{"compound": "tetragonal Au1 Fe2 Ni4 Pd1", "space_group": "P4/mmm", "method": "r2SCAN meta-GGA", "magnetic moment per atom [Bohr magnetons per atom]": 1.2}
{"compound": "tetragonal La3 N6 Ni2", "space_group": "I4/mmm", "method": "HSE06 hybrid DFT", "remark": "not the ground state; doubtful", "formation energy [eV per atom]": -0.1}
{"compound": "ThSi2-type YSi2", "space_group": "I41/amd", "method": "RPA@r²SCAN", "formation energy [eV per atom]": -0.5}
{"compound": "monoclinic Al1 N4 Sc3", "space_group": "P2/m", "system": "+1.5% (100) biaxial strain", "method": "r2SCAN meta-GGA", "ΔE vs. the undeformed cell [meV/atom]": 6.514, "average of the two in-plane principal stresses (tension taken as positive) [GPa]": 6.620}
{"compound": "CrGaAl2", "space_group": "I4/mmm", "method": "BEEF-vdW", "DOS near E_F (about ±0.4 eV) [states/eV per atom]": 0.365, "maximum atom-resolved spin moment [Bohr magnetons]": 1.790}
{"compound": "monoclinic Al2 In4 N1 Sb5", "space_group": "Pm", "method": "HSE06 hybrid DFT", "DOS near E_F (about ±0.4 eV) [states/eV per atom]": 0.104}
{"compound": "rhombohedral In2 Se6 Zn3", "space_group": "R3", "system": "+0.75% uniaxial strain parallel to [11-20]", "method": "HSE06 hybrid DFT", "electron effective mass m* [m0]": 0.15}
{"compound": "cubic Li1 O1", "space_group": "F-43m", "method": "RPA@r²SCAN", "total-energy difference E − E_P63/mmc [meV/atom]": 634.0}
{"compound": "monoclinic F2 Hf2 Nb1 O8 V1", "space_group": "Cm", "system": "4 GPa", "method": "DFT (PBEsol)", "V/N [Å³ per atom]": 13}
{"compound": "LiLa2FeO6", "space_group": "R-3", "system": "+1.5% uniaxial strain along [0001]", "method": "HISS", "remark": "not the ground state", "calculated bandgap [eV]": 3.1}
{"compound": "trigonal Cd3 Mg1 S6 Zn2", "space_group": "P3m1", "method": "HSE06 hybrid DFT", "calculated minimum direct energy gap [eV]": 2.511, "hole effective mass (harmonic mean over directions) [m0]": 0.577}
{"compound": "rhombohedral O12 Tl6 W1", "space_group": "R-3", "method": "PBE0-1/3", "calculated minimum direct energy gap [eV]": 2.739}
{"compound": "tetragonal Pd8 Rh1", "space_group": "I4/mmm", "system": "+2.25% equibiaxial strain in (001), other strain components zero", "method": "SCAN+rVV10", "DOS near E_F (about ±0.2 eV) [states/eV per atom]": 2.190}
{"compound": "C6H2Br2N2O", "space_group": "P212121", "system": "at 3 GPa", "method": "rVV10", "remark": "without LO-TO splitting", "ω_max(Γ) [cm-1]": 3155}
{"compound": "monoclinic Co1 Ni8 Pd4", "space_group": "C2/m", "method": "MACE-MPA-0 (machine-learned potential)", "remark": "without LO-TO splitting", "ω_max(Γ) [cm-1]": 236}
{"compound": "hexagonal Ge3 Se1 Ti5", "space_group": "P6_3/mcm", "method": "r2SCAN meta-GGA", "DOS near E_F (about ±0.4 eV) [states/eV per atom]": 0.545}
{"compound": "cubic C1 N1", "space_group": "F-43m", "method": "TPSS", "DOS near E_F (about ±0.2 eV) [states/eV per atom]": 0.591, "mean magnitude of the group velocity on the Fermi surface [10⁵ m/s]": 6.061}
{"compound": "tetragonal Cu9 Ge1 In2", "space_group": "P4/mmm", "system": "+2% (110) biaxial strain", "method": "HISS+SOC", "V/N [Å³ per atom]": 14}
{"compound": "wurtzite-stannite Cu2HgGeS4", "space_group": "Pmn21", "system": "at 8 GPa", "method": "HSE06 hybrid DFT", "calculated minimum direct energy gap [eV]": 1.581, "measured": "Cu2HgGeS4 (high-temperature orthorhombic, Pmn21) at ambient pressure: band gap = 1.6 eV"}
{"compound": "tetragonal Al1 N1 Sm1 Ti2", "space_group": "P4/mmm", "system": "3 GPa", "method": "PET-OMat-S (machine-learned potential)", "V/N [Å³ per atom]": 17}
{"compound": "tetragonal As2 In3 Na1 Se2", "space_group": "P-4m2", "method": "r2SCAN meta-GGA", "V/N [Å³ per atom]": 30}
{"compound": "orthorhombic Al2 Fe1 Sc1", "space_group": "Cmcm", "system": "spin-restricted", "method": "r2SCAN meta-GGA", "calculated bandgap [eV]": 0.0}
{"compound": "triclinic C6H12Se2", "space_group": "P-1", "method": "rVV10", "V/N [Å³ per atom]": 10}
{"compound": "monoclinic Co2 Fe2 Pt3", "space_group": "C2/m", "method": "MACE-MPA-0 (machine-learned potential)", "formation energy [eV per atom]": -0.1}